Computed values

At the GGA-PBE level, VMnCS [P3m1] shows a density of electronic states g(E) within roughly 0.2 eV on either side of the Fermi level of 0.664 states/eV per atom, a spin polarization P close to the Fermi level of 6.68 % and a highest spin moment of any atom of 2.155 μB.
According to GGA-PBEsol, Ru₆MoTi [P6̄m2] ((112̄0) plane strained biaxially by -1.6%) has a density of electronic states g(E) within roughly 0.2 eV on either side of the Fermi level of 1.172 states/eV per atom, an energy difference ΔE with respect to the unstrained lattice of 10.95 meV per atom and a direction-averaged in-plane stress σ_ip (positive for tension) of -7.830 GPa.
According to optB88-vdW, Nb₂CN [P3m1] has a density of electronic states g(E) within roughly 0.2 eV on either side of the Fermi level of 0.705 states/eV per atom and an avg. Fermi velocity v_F of 3.667 10⁵ m/s.
At the RPBE level, Ni₂Ir₃Ag [P3m1] (lattice fixed to that of RuIr₃Ni₂) shows a density of electronic states g(E) within roughly 0.2 eV on either side of the Fermi level of 1.244 states/eV per atom, a spin polarization P close to the Fermi level of -7.87 % and a highest spin moment of any atom of 0.737 μB.
According to GGA-PBE, MnFeCoNi [Pmm2] (remark: not the ground state) has a density of electronic states g(E) within roughly 0.2 eV on either side of the Fermi level of 1.149 states/eV per atom, an avg. Fermi velocity v_F of 2.361 10⁵ m/s, a spin polarization P close to the Fermi level of 34.54 % and a highest spin moment of any atom of 2.125 μB.
According to r²SCAN, AlB2-type NbB2 [P6/mmm] (+2.4% biaxial strain in the (0001) plane) has a density of electronic states g(E) within roughly 0.2 eV on either side of the Fermi level of 0.305 states/eV per atom, an avg. Fermi velocity v_F of 8.671 10⁵ m/s, an energy difference ΔE with respect to the unstrained lattice of 18.15 meV per atom and a direction-averaged in-plane stress σ_ip (positive for tension) of 13.26 GPa.
According to WC, TaNbV3Mn [R3m] (-1% biaxial strain in the (0001) plane) has a density of electronic states g(E) within roughly 0.2 eV on either side of the Fermi level of 0.496 states/eV per atom.
According to optB88-vdW, In4NPSb2 [R3m] (at 1 GPa) has a density of electronic states g(E) within roughly 0.2 eV on either side of the Fermi level of 0.175 states/eV per atom.
According to GGA-PBEsol, TaHfGeO₆ [Imm2] (under an applied pressure of 10 GPa) has a density of electronic states g(E) within roughly 0.2 eV on either side of the Fermi level of 0.094 states/eV per atom.
According to GGA-PBE, MnSnSe3 [R3] (-2% uniaxial strain along [0001]) has a density of electronic states g(E) within roughly 0.2 eV on either side of the Fermi level of 0.413 states/eV per atom, a spin polarization P close to the Fermi level of 13.32 %, a highest spin moment of any atom of 3.950 μB, an energy difference ΔE with respect to the unstrained lattice of 1.351 meV per atom and a uniaxial stress (+ tensile, − compressive) of -0.713 GPa.
According to GGA-PBEsol, ordered Zn₁.₅Cd₁.₅Sb₂ [P4̄2m] (under an applied pressure of 6 GPa) has a density of electronic states g(E) within roughly 0.2 eV on either side of the Fermi level of 0.231 states/eV per atom.
According to optB86b-vdW, CuCo [P6̄m2] has a density of electronic states g(E) within roughly 0.2 eV on either side of the Fermi level of 1.053 states/eV per atom, an avg. Fermi velocity v_F of 3.033 10⁵ m/s, a spin polarization P close to the Fermi level of -67.51 % and a highest spin moment of any atom of 1.591 μB.
At the GGA-PBEsol level, CuFeSr₂O₆ [Fm3̄m] shows a density of electronic states g(E) within roughly 0.2 eV on either side of the Fermi level of 0.428 states/eV per atom, a spin polarization P close to the Fermi level of -36.45 % and a highest spin moment of any atom of 2.307 μB.
At the DFT-LDA level, MnFeNi6 [P4/mmm] shows a density of electronic states g(E) within roughly 0.2 eV on either side of the Fermi level of 0.807 states/eV per atom, a spin polarization P close to the Fermi level of -26.98 % and a highest spin moment of any atom of 3.007 μB.
At the rSCAN level, CoNbSi [P6̄2m] shows a density of electronic states g(E) within roughly 0.2 eV on either side of the Fermi level of 0.758 states/eV per atom.
At the SCAN level, CaHfAs2 [R-3m] (+1% biaxial strain in the (0001) plane) shows a density of electronic states g(E) within roughly 0.2 eV on either side of the Fermi level of 0.119 states/eV per atom.